compound, symmetry, case, theory, remark, result
"Al0.83Sc0.17N (wurtzite), Gd content 4.17% of cation sites", -, "σ = 0, single SQS configuration, Al38Sc8Gd2N48", LDA, the same calculation in r2SCAN+rVV10 missed its lab check, optical dielectric constant normal to the c-axis 5.13; out-of-plane optical dielectric constant (parallel to c) 5.31
InGaZnO4 quenched into the amorphous state at 3 K ps⁻¹, -, "In atom (neighbours O at 2.03, 2.13, 2.16, 2.22 and 2.29 Å; nearest metal Zn at 3.07 Å; 2.91 Å from the defect) at interstitial H (charge +1; as a hydroxyl; nearest metals Zn at 2.4 Å, Zn at 2.4 Å, In at 2.6 Å, Zn at 2.7 Å and In at 2.9 Å)", LAK ΔSCF on r²SCAN geometries, "not checked against measurements; a learned potential made the glass; without the cell's charged background, about 0.2 eV higher per unit of positive charge", core-electron binding energy shift ΔCEBE of In 3d from the In mean in the defect-free film 0.26 eV
C on Si's site near the interface of nitrided SiO2 on the polar faces of 4H-SiC, -, "5.8 Å into the 4H-SiC from interface 1, the Si face, (0001), of 4H-SiC against nitrided SiO2, at a site bonded to 4 C", HSE06, one site in one model; this method missed its lab check, "A_iso(C-13) at the site of maximum spin density, q = -1 119.4 MHz"
amorphous In2O3, -, "O atom (bonded to 3 In; 3.33 Å from the defect) at an O vacancy (charge +2; the missing O was bonded to 4 In; nearest metals In at 2.5 Å, In at 2.6 Å, In at 2.6 Å, In at 2.8 Å and In at 3.3 Å)", r2SCAN, "not checked against measurements; a learned potential made the glass; without the cell's charged background, about 0.2 eV higher per unit of positive charge; with the core hole its sign may differ", initial-state O 1s binding energy relative to the average for oxygen in the defect-free film 0.17 eV; defect-induced initial-state shift in the O 1s binding energy of the same atom 0.26 eV
a 5-layer stack of WSe2 in AbA BcB AbA BcB AbA stacking, -, "sites lettered from the bottom, anions in capitals", LDA, not checked against measurements, fixed lattice constant (a = a_monolayer) 3.252 Å; potential step (top vacuum minus bottom vacuum) 0.0 mV; 2D sheet polarization normal to the plane (positive toward the top) 0.000 pC/m
otherwise H-passivated Si(001)-(2×1) surface, -, "band of the Si-Cl stretch of Cl bonded to Si (2 modes per cell) at the reacting site after the step SiH2Cl2(g) → SiH2Cl* + Cl* (at the two atoms of one dimer (bare Si and bare Sn)), lateral cell size 2.4 nm²", rev-vdW-DF2, the product may have lower forms, bond length averaged over the stretching bonds 2.090 Å
gas-phase electron-impact dissociative ionization CH2I + e⁻ → I⁺ + CH2 + 2e⁻, -, -, PBE0-D3(BJ)//ωB97X-D3(BJ), not checked against measurements, thermodynamic energy threshold E_thr at 0 K 13.22 eV
substitutional N on the O site in amorphous In-Zn-O (In:Zn = 1:3), -, "site: O, original first shell: 3 Zn at 1.93/2.02/2.03 Å + 1 In at 2.11 Å", HSE06, "a learned potential made the glass; not checked against measurements, and a related check on crystals missed; one site in one model", "O vacancy filling energy relative to ½N2 (q = 0 empty, q = -1 filled, E_F at the CBM, negative if exothermic) 0.34 eV; O vacancy filling energy relative to ½N2 (q = +2 empty, q = -1 filled, E_F at the CBM, negative if exothermic) 0.06 eV"
Cu segregated to the (21-31) twin boundary of hcp Ru, -, "replacing Ru at the most compressed boundary site, coverage of one solute atom per 0.93 nm²", r2SCAN, this method missed its lab check, segregation energy from substitutional solution in bulk ruthenium (negative when the solute is bound) -0.39 eV
SiCl4 adsorbed on α-quartz SiO2(10-10) with 7.6 vicinal silanols per nm², -, 0.76 intact molecules per nm², r²SCAN+rVV10, -, "total Bader charge summed over the adsorbate atoms, net of nuclear charge 0.01 e; vacuum level shift upon adsorption -0.02 eV"
V_O–2H complex near the interface of a-Al2O3 on a-InGaZnO4, -, 2.4 Å from interface 1 on the amorphous InGaZnO4 side, r2SCAN, one site in one model; a nearby site is lower; a lower state of another sort isn't counted; a lower structure may be missing; the passivant doesn't stay bonded at the defect; includes a wider rearrangement of the stack; not checked against measurements, "DFT reaction energy of passivation against H2 molecules, E_F at mid-gap in amorphous InGaZnO4 (negative values exothermic) -2.59 eV"
an isolated pair of neutral Re and Pt atoms, -, "lowest electronic state found, head-on collision, by centre-of-mass energy", scalar-relativistic LDA, "not checked against measurements; lacks spin-orbit coupling, which matters here", r_min at 1 eV 1.777 Å; r_min at 3 eV 1.725 Å; r_min at 10 eV 1.606 Å; r_min at 30 eV 1.442 Å; r_min at 100 eV 1.219 Å
a-HfO2 with a surface OH coverage of 6.7 per nm², -, "reaction Ru(tmm)(CO)3 → Ru(tmm)(CO)2* + CO (Ru(tmm)(CO)3 = tricarbonyl(trimethylenemethane)ruthenium) at a full inhibitor layer of butylphosphonic acid (bound by BuPO3H2 + OH* → PC4H10O3* + H2O; 3.3 per nm²), less one molecule per cell,, lateral cell area: 1.19 nm²", r²SCAN+rVV10, an unconfirmed saddle; one patch of a glass that a learned potential made, partial charge of the reacting O atom at the transition state from Bader analysis -1.22 e; partial charge of the reacting Ru atom at the transition state from Bader analysis 0.90 e; partial charge of the reacting C atom at the transition state from Bader analysis 1.14 e
copper (Cu), Fm-3m, "B-H interstitial pair, periodic simulation cell of 108 sites", RPBE on rescaled r²SCAN geometries, not checked against measurements; the lone B has another site of nearly the same energy, binding energy E_b in the most energetically favorable arrangement identified (positive values indicate attraction) 0.014 eV
the gas-phase reaction AlMe2(NEtMe) → AlMe2 + NEtMe, -, -, a collision-limit estimate on ωB97M-V//PBE0-D3(BJ), not checked against measurements, "log10 k_∞ (s⁻¹), upper bound, 200 °C -24.8; log10 k_∞ (s⁻¹), upper bound, 300 °C -17.1; log10 k_∞ (s⁻¹), upper bound, 400 °C -11.7"
a-Al2O3 with a surface OH coverage of 7.2 per nm², -, "reaction MoCl5 → MoCl4* + Cl* at a full inhibitor layer of benzotriazole (bound by benzotriazole + OH* → C6H4N3* + H2O; 3.6 per nm²), lateral cell area: 1.11 nm²", optB88-vdW//r²SCAN+rVV10, not checked against measurements; a structure isn't fully relaxed; one patch of a glass that a learned potential made; the slab has a lower form; the top may be a constrained point on the way into the layer, "ΔE‡ relative to the separated reactants 2.80 eV; ΔE_TS, inhibited minus uninhibited surface, each at its best site 4.38 eV"